When the solute element In at the (111)-oriented free surface of cubic Rh (Fm3̄m, no. 225) (unreconstructed, with the B step (close-packed, with a triangular microfacet), on the vicinal (332) surface with terraces 12.3 Å wide, one In per 8.0 Å of step, relative to In in place of a top-layer Rh atom in the terrace's middle) is calculated with r²SCAN+rVV10 on rescaled PBEsol geometries (remark: not checked against measurements; run without spin, though the metal is nearly magnetic), the site energy E_site of an impurity substituting for a host Rh atom in the step-edge row is -0.32 eV, the relative energy of the solute on a first-layer Rh lattice site at the base of the step is 0.94 eV, the relative energy of the step-bound adatom configuration (additional Rh atom taken at the bulk energy per atom) is -0.02 eV and the relative energy of the adatom-on-terrace configuration (additional Rh atom taken at the bulk energy per atom) is 0.71 eV.